DFT results

(112̄0)-oriented Ru₂Ni₃Cu₂ surface (R3̄m), 6.5 Å film by DFT (r2SCAN) → E_vac − EF 4.45 eV
(100)-oriented TiCu₂ surface (Cmcm), 15.7 Å film by DFT (PBEsol) → E_vac − EF 4.94 eV